Simulation summary

We ran r2SCAN+rVV10 on CsNdSe₃Zn (space group Cmcm) (remark: 4f levels left out) and found that its energy above the ground-state hull is 0.0 meV/atom and its density ρ is 5.15 g/cm^3. We ran r2SCAN on Ca2Al3Ge (space group Pmm2) and found that its reflectance (λ = 450 nm) is 40 %, its reflectance (λ = 550 nm) is 50 %, its reflectance (λ = 633 nm) is 47 % and its reflectance (λ = 650 nm) is 46 %. We ran r2SCAN on K₃O₆ScY₂ (space group C2/m) and found that its enthalpy of formation is -3.00 eV per atom. When Ba2SiS8O28 (space group P21/c) is calculated with r2SCAN, the m_e* (16° from [10−1]) is 0.78 m₀ and the electron mass transverse to that direction is 0.82 m₀.